Computed values

Calculations on Ru-substituted Rh(110) (one host atom replaced in the top layer) with BEEF-vdW on rescaled rev-vdW-DF2 geometries (remark: the same calculation in rev-vdW-DF2 missed its lab check on pure metals) yield a substitutional energy of Ru at the Rh site (μ_Ru and μ_Rh from the pure solids) of 0.43 eV and a segregation energy E_seg with respect to the same type of site at a depth of 5.2 Å (negative if this site is favoured) of 0.39 eV.
Calculations on an O atom (neighbours Ga at 1.82 Å (which has 4 O), Zn at 1.91 Å (4 O), In at 2.27 Å (6 O); 1.47 Å from the defect) at an O vacancy (charge +2; the missing O was bonded to 1 In and 2 Ga; nearest metals Ga at 1.9 Å, Ga at 2.2 Å, In at 2.3 Å, Zn at 2.8 Å and Zn at 2.9 Å) in amorphous InGaZnO4 with DFT-r2SCAN (remark: such values missed their lab check; a learned potential made the glass) yield an electric quadrupole coupling constant C_Q of the O-17 nucleus of 4.38 MHz and a quadrupole asymmetry parameter η of 0.45.